Ge(100)-(2×1), with one H on each dimer atom, etch step (*Ge)2(*GeH)Ge• + FNO(g) → (*Ge)2(*GeH)GeF + NO(g) (the dangling bond taking F from FNO), 1.28 nm² cell by r2SCAN+rVV10 (remark: the adsorbed state has already changed a bond) => zero-point energy term in the adsorption energy of the pre-reaction complex 0 eV
Br-covered Si(001)-2×1, neutral Te atom on Si's site, 2.36 nm² cell by RPBE//r2SCAN+rVV10 (remark: r2SCAN+rVV10 missed its lab check; includes a rearrangement of the surface) => segregation energy from layer 9 to layer 3 (beneath a dimer row), negative if favorable -0.09 eV